NScTi2 (P6_3/mmc, hexagonal) | PET-OMat-S (machine-learned potential) | Hill shear modulus 49.64 GPa | VRH-averaged elastic modulus E 129.0 GPa | stiffness matrix element C11 204.5 GPa | stiffness matrix element C12 73.14 GPa | stiffness matrix element C13 49.32 GPa | stiffness matrix element C33 212.4 GPa
Al2AsSb (P-4m2, tetragonal), (001) in-plane biaxial strain of -2% | PBEsol | Hill shear modulus 33.44 GPa | VRH-averaged elastic modulus E 86.08 GPa | stiffness matrix element C11 121.8 GPa | stiffness matrix element C12 28.91 GPa | stiffness matrix element C13 49.88 GPa
Zr2RuB (P63/mmc) | PET-MAD-S 1.6 (machine-learned potential) | Hill shear modulus 61.57 GPa | VRH-averaged elastic modulus E 161.0 GPa | stiffness matrix element C11 197.0 GPa | stiffness matrix element C12 93.51 GPa | stiffness matrix element C13 105.1 GPa | stiffness matrix element C33 266.8 GPa
CdS2Zn (P-4m2, tetragonal), (001) in-plane biaxial strain of +2.4% | PBEsol | Hill shear modulus 24.03 GPa | VRH-averaged elastic modulus E 64.22 GPa | stiffness matrix element C11 104.8 GPa | stiffness matrix element C12 36.74 GPa | stiffness matrix element C13 56.90 GPa